First-principles data

A complex of substitutional C on the O site and substitutional F on the O site in baddeleyite (zirconia) (charge 0, spin 1/2, on the O site with 4 Zr at a mean 2.21 Å and the O site with 3 Zr at a mean 2.09 Å, about C1 symmetry, nucleus: Zr with 6 O at 2.07 to 2.33 Å and 1 C at 2.20 Å, 2.2 Å from the atom with the most spin) was studied in DD-PBE0 on HSE06 geometries (remark: this charge is never the stable one; the isotropic part lacks core polarization), where its ⁹¹Zr dipolar hyperfine term T (A∥ = a_iso + 2T) equals -2.72 MHz.